Calculated properties

At the HSE06 level, Ca3SbN (Pm-3m, no. 221) shows a calculated lowest direct bandgap of 1.10 eV, a calculated band gap including spin-orbit coupling of 0.97 eV and a calculated smallest direct gap including spin–orbit coupling (SOC) of 0.97 eV.
According to HSE06, CaPb4Se5 (I4/mmm, no. 139) has a calculated lowest direct bandgap of 1.14 eV, a calculated band gap including spin-orbit coupling of 0.51 eV and a calculated smallest direct gap including spin–orbit coupling (SOC) of 0.51 eV.
At the HSE06 level, CsNa3Pa4O12 (Im-3, no. 204) shows a calculated lowest direct bandgap of 5.14 eV, a calculated band gap including spin-orbit coupling of 4.35 eV and a calculated smallest direct gap including spin–orbit coupling (SOC) of 4.46 eV.
At the r2SCAN+rVV10 level, Rb4I2BrCl (P2/m, no. 10) shows a calculated lowest direct bandgap of 4.29 eV and a calculated band gap including spin-orbit coupling of 4.00 eV.
At the HSE06 level, Bi14PdBr16 (P-1, no. 2) shows a calculated lowest direct bandgap of 1.55 eV, a calculated band gap including spin-orbit coupling of 1.13 eV and a calculated smallest direct gap including spin–orbit coupling (SOC) of 1.14 eV.
At the r2SCAN level, La2NpN4 (Pbam, no. 55) shows a calculated lowest direct bandgap of 1.20 eV and a calculated band gap including spin-orbit coupling of 0.85 eV.
According to HSE06, Fr4USe4 (I-42m, no. 121) has a calculated lowest direct bandgap of 2.90 eV.
According to r2SCAN+rVV10, C8H10Br2CdN6O2 (P-1, no. 2) has a calculated lowest direct bandgap of 3.75 eV.
According to r2SCAN+rVV10, Tl3Se2F (C2/c, no. 15) has a calculated lowest direct bandgap of 0.79 eV and a calculated band gap including spin-orbit coupling of 0.74 eV.
According to HSE06, Na3Ba2PaS6 (C2/m) has a calculated lowest direct bandgap of 3.25 eV, a calculated band gap including spin-orbit coupling of 3.17 eV and a calculated smallest direct gap including spin–orbit coupling (SOC) of 3.18 eV.
At the HSE06 level, Ra2PoO (P4/nmm, no. 129) shows a calculated lowest direct bandgap of 2.46 eV, a calculated band gap including spin-orbit coupling of 1.72 eV and a calculated smallest direct gap including spin–orbit coupling (SOC) of 1.72 eV.
At the HSE06 level, AgInTeS (I212121, no. 24) shows a calculated lowest direct bandgap of 1.20 eV, a calculated band gap including spin-orbit coupling of 1.06 eV and a calculated smallest direct gap including spin–orbit coupling (SOC) of 1.06 eV.